Computed values

According to HSE06@PBE, the (100) Ga2AlSb3 surface (space group Imm2) (film 4.4 angstroms in thickness) has an electron affinity (EA) of 3.57 eV.